DFT results

When copper chromium tin sulfide (Cu₂CrSnS₄) (space group I-42m) is calculated with DFT-r2SCAN (remark: the magnetic order is undecided), the net magnetization is 0.5 μB per atom.